Task: estimate the MACE-MPA-0 (machine-learned potential) result for FeAl₆Si₂ (P6̄2m).
Answer: second-order elastic constant C44 37.22 GPa, Poisson's ratio νH in the Hill approximation 0.365, aggregate compressional wave velocity VP 6.110 km s⁻¹, transverse acoustic velocity vT in polycrystalline form 2.815 km s⁻¹ and elastic-constant Debye temperature TD 382.5 K

Task: estimate the MACE-MPA-0+D3(BJ) (machine-learned potential) result for Mg2Zn3S4O (C2).
Answer: GH 25.36 GPa, modulus of elasticity (Hill average) 68.20 GPa, maximum zone-centre phonon frequency ω_max of the modelled cell 472.1 cm-1, mixing enthalpy with respect to C2 Mg₂Zn₃O₅ and C2 Mg₂Zn₃S₅ 16.88 meV atom⁻¹, Poisson's ratio νH in the Hill approximation 0.345 and aggregate compressional wave velocity VP 5.529 km s⁻¹

Q: What does PET-OMat-S (machine-learned potential) give for neutral Mo_Cu in MoCuAl₂ (P4/mmm) (32-atom simulation cell, with respect to the elemental phases)?
A: The E_f is 1.24 eV.

Task: estimate the r²SCAN result for a (110) film of Hf2MnRh (about 9 Å thick) (remark: doubtful).
Answer: workfunction 4.16 eV